DFT results

According to GGA-PBE, the point defect N_{O} (5-fold site) in orthorhombic CaMnO3 (4.17% N substitution) (remark: not the ground state) has a net spin moment of the cell of 23 μB and a largest spin moment on one atom of 2.710 μB.
According to HSE06 hybrid DFT, the neutral point defect Va_{Al} in ordered Ga0.5Al0.5P (space group Pmn21) (32-site supercell) (remark: doubtful) has a net spin moment of the cell of 3 μB.
At the DFT-LDA level, the neutral point defect P_{Ga} (site 4 of 5) in InGa5P5Sb (space group P3m1) (36-site supercell) shows a net spin moment of the cell of 0.009 μB and a largest spin moment on one atom of 0.000 μB.
According to r2SCAN+D3(BJ), the point defect Fe_{Mo} in WMoS2Se2 (space group P-6m2) (11.1% Fe substitution) has a net spin moment of the cell of 2.012 μB and a largest spin moment on one atom of 1.865 μB.
According to PBE+D4, the point defect Si_{As} in In3P2As (space group Imm2) (11.1% Si substitution) (remark: doubtful) has a net spin moment of the cell of 0.221 μB and a largest spin moment on one atom of 0.060 μB.
At the r2SCAN meta-GGA level, the point defect Zn_{Mn} (site 1 of 2) in hausmannite (Mn3O4) (8.33% Zn substitution) (remark: not the ground state) shows a net spin moment of the cell of 47 μB and a largest spin moment on one atom of 4.432 μB.
According to r2SCAN meta-GGA, the neutral point defect Va_{Ba} in BaLi2GeS4 (space group I-42m) (32-site supercell) has a net spin moment of the cell of 1.926 μB and a largest spin moment on one atom of 0.122 μB.
At the r2SCAN meta-GGA level, the neutral point defect Va_{Se} (site 2 of 2) in Mn6TeSe5 (space group R32) (24-site supercell) (remark: doubtful) shows a net spin moment of the cell of 0.157 μB and a largest spin moment on one atom of 4.246 μB.
At the GGA-PBE level, the neutral point defect Mg_{i} in ordered MgS0.5Se0.5 (space group I-4m2) (32-site supercell) (remark: doubtful) shows a net spin moment of the cell of 0.444 μB and a largest spin moment on one atom of 0.005 μB.
According to HSEsol, the point defect Cl_{Se} (site 1 of 3) in ordered ZnSe0.75Te0.25 (space group P3m1) (16.7% Cl substitution) (remark: doubtful) has a net spin moment of the cell of 0.125 μB and a largest spin moment on one atom of 0.046 μB.
According to B3LYP, the neutral point defect Va_{Ga} (site 3 of 4) in ordered Ga0.8Al0.2As (space group R3m) (30-site supercell) (remark: doubtful) has a net spin moment of the cell of 0.000 μB and a largest spin moment on one atom of 0.000 μB.
According to DFT-LDA, the point defect Cl_{S} (site 2 of 7) in ordered WS1.75Te0.25 (space group P3m1) (site fraction 1/21) (remark: doubtful) has a net spin moment of the cell of 0.267 μB and a largest spin moment on one atom of 0.049 μB.